Calculated properties

formula, space group, theory, remark, result
NaLi2AuI4, "I-42m, No. 121", SevenNet-0 (machine-learned potential), -, cell volume per atom 35.7 Å3/atom
Au2CdZn, "P4/mmm, No. 123", SOGGA, without LO-TO splitting, ω_max(Γ) 165 cm⁻¹
Ba2SrV2O8, "R-3m, No. 166", DFT (PBEsol), -, calculated band gap Eg 3.74 eV
Bi2Te3, I41md, DFT (PBEsol), -, lowest ω_opt(Γ) (< 0 if imaginary) -38.70 cm⁻¹